First-principles data

According to hybrid DFT (HSE06), the P–Cl complex (P(C)–Cl(C)) in 4H-silicon carbide (4H polytype, q = -1, S = 1/2, C(h)–C(k) pair, ≈C1 point group) (remark: probably depends on the cell's size) has a combined contribution of all carbon atoms to the net spin magnetisation of 0.28 electrons, a combined contribution of all chlorine atoms to the net spin magnetisation of 0.02 electrons, a combined contribution of all phosphorus atoms to the net spin magnetisation of 0.00 electrons and a combined contribution of all silicon atoms to the net spin magnetisation of 0.70 electrons.

According to r2SCAN on HSE06 geometries, Na on C's site in C (Fd-3m) (charge 0, spin 3/2, about Td symmetry) has a combined contribution of all carbon atoms to the net spin magnetisation of 2.84 electrons and a combined contribution of all sodium atoms to the net spin magnetisation of 0.15 electrons.